compound & system & functional & remark & normal component of the Cu kinetic energy after 117.27 fs [eV] & normal component of the Cu kinetic energy after 146.77 fs [eV] & normal component of the Cu kinetic energy after 177.78 fs [eV] \\
\hline
clean (100) surface of copper & recoil ejection of Cu from the surface, kick 25° from the outward normal at a random open azimuth to the Cu atom, which has 8 Cu-Cu bonds to the surface and is outermost, 1.01 nm² cell at 0 K, one trajectory after a recoil of 6.872 eV & r2SCAN molecular dynamics & may be off, as the trajectory didn't conserve energy well & 1.12 & 0.80 & 0.65 \\